Calculated properties

TASK on r²SCAN+rVV10 geometries run on γ-polytype InSe (R3m) where Cl occupies 2% of the Se sites, dopant density 3.4 × 10²⁰ cm⁻³, bulk layered crystal, neutral dopants (q = 0) in a periodic array, site coordinated by 3 In in the higher-z half of its layer, cell vectors fixed at the undoped r2SCAN+rVV10 lattice, no spin-orbit interaction (remark: the same calculation in HSE06 missed its lab check) finished: calculated bandgap shift of the undoped host with the same number of added electrons and a uniform compensating background = -0.012 eV